Task: estimate the HSE result for CuSc5Se8 (F-43m).
Answer: calculated least direct gap 1.86 eV and calculated band gap with spin-orbit coupling 1.81 eV

Q: What does r²SCAN give for SrTa4S8 (C2/m)?
A: The log moment slope with log volume is 0.61 and the hydrostatic bulk modulus is 47.6 GPa.